## In3Se4, sheet
HSE results
work function Φ: 5.04 eV

## monoclinic Se1 Sn1 Te1 Zn1 (Cm), substitutional Sb on the Se site (Sb_Se), 1-in-9 replacement
HSE results
calculated largest eigenvalue gap in the neighborhood of the Fermi level: 0.280 eV
calculated E_LUMO − E_HOMO: 0.000 eV